Benchmark for CePd2Ga (Pnma)

### Band gap
| source | value | notes |
|---|---|---|
| experiment | 0 eV | YPd2Si type, a metal, no gap |
| r²SCAN | 0.00 eV | calculated |